Computed values

vdW-DF gives GaIrTiCa [F-43m] (remark: doubtful) an electron effective mass of 1.01 m_e.
PBEsol gives Mg2Zn2Se3Te [Cm] an electron effective mass of 0.14 m_e.
rMS-RPBEl predicts that BiSrBaCl [Cm] (remark: doubtful) has an electron effective mass of 0.44 m_e.
AM05 gives BiCuO2 [C2/m] an electron effective mass of 0.41 m_e.
PBEsol+D3 gives SbAsTe3 [Pnma] an electron effective mass of 0.19 m_e.
GAM predicts that AlGa2As3 [P31m] has an electron effective mass of 0.07 m_e.
HSE06+D3 predicts that a nanosheet of MoWS3Se [P2/m] (2 monolayers) (remark: doubtful) has an electron effective mass of 0.45 m_e.
LDA predicts that AlCrSe3 [P2_1/m] has an electron effective mass of 1.07 m_e.
r2SCAN predicts that GaAl3AsP2Bi [Cm] has an electron effective mass of 0.21 m_e.
optB88-vdW gives a nanosheet of NbSeSI2 [P-1] (1-layer) an electron effective mass of 0.96 m_e.
LDA predicts that a sheet of CoCl3 [C2/m] (3 layers) has an electron effective mass of 3.95 m_e.
r2SCAN predicts that Cd2BeMg3Se6 [P1] has an electron effective mass of 0.19 m_e.
MS1 gives Zn2SrBaO4 [Amm2] an electron effective mass of 0.33 m_e.
rVV10 predicts that CuSe2Cl [P2_1/c] has an electron effective mass of 0.78 m_e.
r2SCAN gives Sn4Ti2SrBaO12 [I4mm] (remark: doubtful) an electron effective mass of 0.80 m_e.
SCAN+rVV10 predicts that Bi2Ag3Rb2Cs [R-3m] has an electron effective mass of 0.28 m_e.
HSE06 predicts that HgBe2CdTe4 [I-42m] has an electron effective mass of 0.27 m_e.
PBEsol gives Al3InAsSb3 [Cm] an electron effective mass of 0.08 m_e.
LDA gives K4RbF5 [C2/m] an electron effective mass of 0.51 m_e.
PBEsol gives La2OSe2 [Cmc2_1] an electron effective mass of 0.58 m_e.
r2SCAN predicts that MnBaF6 [R-3m] (remark: doubtful) has an electron effective mass of 2.29 m_e.
r2SCAN gives Ba2MgAl2As4 [C2/m] an electron effective mass of 0.33 m_e.
r2SCAN predicts that Ga2B3P5 [Cm] (remark: doubtful) has an electron effective mass of 0.34 m_e.
r2SCAN+D3(BJ) gives a nanosheet of SbBO3 [P-1] (2 monolayers) an electron effective mass of 1.25 m_e.